First-principles data

- PbMn13SeS13 [P1]: HSE06 hybrid DFT volume 18 Å³/atom
- La2CdPdO6 [P21/c]: r2SCAN meta-GGA net magnetic moment 0.0 μB/atom